Calculated properties

the gas-phase dissociative electron attachment e⁻ + Mg(NCO)2 → Mg(NCO)⁻ + NCO
functional: PBE0-D3(BJ)//ωB97X-D3(BJ)
remark: not checked against measurements
thermodynamic threshold energy at 0 K: 3.02 eV

gas-phase ion-pair formation e⁻ + SiCpMe3 → SiMe3⁺ + Cp⁻ + e⁻
functional: ωB97M-V//ωB97X-D3(BJ)
remark: not checked against measurements
thermodynamic threshold energy at 0 K: 7.57 eV

polar dissociation of an isolated La(NH2)2 molecule to La(NH2)⁺ and NH2⁻ by electron impact
functional: ωB97M-V//ωB97X-D3(BJ)
remark: not checked against measurements
thermodynamic threshold energy at 0 K: 8.40 eV

gas-phase dissociative ionization e⁻ + Fe(dmbd) → Fe⁺ + dmbd + 2 e⁻, dmbd: 2,3-dimethylbutadiene
functional: PBE0-D3(BJ)//ωB97X-D3(BJ)
remark: not checked against measurements; a ground state's spin is unsure
thermodynamic threshold energy at 0 K: 8.76 eV

the gas-phase ion-pair formation e⁻ + TaF(NH2) → TaF⁺ + NH2⁻ + e⁻
functional: B2GP-PLYP-D3(BJ)//ωB97X-D3(BJ)
remark: not checked against measurements; a ground state's spin is unsure; spin-contaminated
thermodynamic threshold energy at 0 K: 11.49 eV

gas-phase dissociative ionization e⁻ + GeH3Et → GeH2Et⁺ + H + 2 e⁻
functional: r2SCAN-D4//ωB97X-D3(BJ)
remark: not checked against measurements
thermodynamic threshold energy at 0 K: 10.78 eV

gas-phase dissociative electron attachment e⁻ + InMe2(O2CH) → InMe(O2CH) + CH3⁻
functional: CCSD(T)//ωB97X-D3(BJ)
remark: not checked against measurements
thermodynamic threshold energy at 0 K: 2.75 eV

gas-phase dissociative ionization e⁻ + PdH(acac) → PdH + acac⁺ (rearranged) + 2 e⁻, acac: acetylacetonato
functional: PBE0-D3(BJ)//ωB97X-D3(BJ)
remark: not checked against measurements
thermodynamic threshold energy at 0 K: 10.84 eV

Br atom elimination from SbO2Br upon gas-phase electron capture to leave the SbO2⁻ anion
functional: PBE0-D3(BJ)//ωB97X-D3(BJ)
remark: not checked against measurements
thermodynamic threshold energy at 0 K: -1.34 eV

the gas-phase dissociative electron attachment e⁻ + TaCl2I → TaClI + Cl⁻
functional: B2GP-PLYP-D3(BJ)//ωB97X-D3(BJ)
remark: not checked against measurements; a ground state's spin is unsure
thermodynamic threshold energy at 0 K: 1.31 eV

gas-phase dissociative ionization e⁻ + Ru(CO)2(PMe3) → Ru(CO)2 + PMe3⁺ + 2 e⁻
functional: PBE0-D3(BJ)//ωB97X-D3(BJ)
remark: not checked against measurements
thermodynamic threshold energy at 0 K: 9.55 eV

electron-induced loss of a singly charged hydrogen cation from gas-phase SeH(NCO) leaving neutral Se(NCO) and 2 free electrons
functional: r2SCAN-D4//ωB97X-D3(BJ)
remark: not checked against measurements
thermodynamic threshold energy at 0 K: 16.53 eV

gas-phase dissociative electron attachment e⁻ + AsEt2 → AsEt + C2H5⁻
functional: B2GP-PLYP-D3(BJ)//ωB97X-D3(BJ)
remark: not checked against measurements
thermodynamic threshold energy at 0 K: 2.71 eV

polar dissociation of an isolated AlF(NH2) molecule to AlF⁺ and NH2⁻ by electron impact
functional: r2SCAN-D4//ωB97X-D3(BJ)
remark: not checked against measurements
thermodynamic threshold energy at 0 K: 11.40 eV

gas-phase DEA reaction CHCl2Br + e⁻ → CHCl2 + Br⁻
functional: r2SCAN-D4//ωB97X-D3(BJ)
remark: not checked against measurements
thermodynamic threshold energy at 0 K: -0.98 eV

the gas-phase dissociative electron attachment e⁻ + SiCl2(SH) → SiCl(SH) + Cl⁻
functional: B2GP-PLYP-D3(BJ)//ωB97X-D3(BJ)
remark: not checked against measurements
thermodynamic threshold energy at 0 K: -0.69 eV